Calculated properties

ZrGe$_2$ (P2$_1$/m, #11) by DFT (PBEsol) => bulk modulus 120 GPa
MgIr$_2$(10-10) (P6$_3$/mmc, #194), 13.4 Å thick film by DFT (PBEsol) => density of states within about 0.2 eV of the Fermi level 0.846 states/eV per atom
Mg4Zn3O7 (R3m), Ag substituting for Mg (site 3 of 4), 8.33% Ag by DFT-LDA => calculated widest gap near the Fermi level 1.442 eV, calculated gap between filled and empty levels 0.054 eV
CdSe (Fm-3m), As substituting for Se, 1 in 27 by r²SCAN+rVV10 => substitution energy 2.01 eV
Sr$_2$Sn, (001) film, t ≈ 10 Å, outermost Sr atoms replaced with Ba by HSE06 hybrid DFT => calculated band gap 0.44 eV
BaCuBiSe$_3$(010) (P2$_1$/m, #11), 8.3 Å thick film by N12 (remark: doubtful: it includes the strain energy of another functional's geometry) => surface energy 0.30 J/m²
Mg$_{12}$AuIn$_3$ (P4/mmm, #123), neutral magnesium vacancy (V$_\text{Mg}$) (site 2 of 5), 32-atom host supercell, chemical potentials taken from the elemental phases by r2SCAN meta-GGA => defect formation energy 0.74 eV
Zr$_2$TiZn$_3$(101) (P4/mmm, #123), 6.1 Å thick film by r²SCAN+SOC => density of states within about 0.2 eV of the Fermi level 1.246 states/eV per atom
LaHO$_2$ (P2$_1$/m, #11) by r2SCAN meta-GGA => bulk modulus 93 GPa
HfTa$_4$C$_5$(110) (I4/m, #87), 10.0 Å thick film by DFT-LDA => work function 3.88 eV
NaZnSO4F (C2/c), Se substituting for O (site 2 of 2), 1 in 16 by MS-PBEl (remark: doubtful: it includes the strain energy of another functional's geometry) => substitution energy 2.94 eV
Sc$_2$AgGa(110) (P4/mmm, #123), 4.7 Å thick film by r²SCAN+SOC => calculated band gap 0.00 eV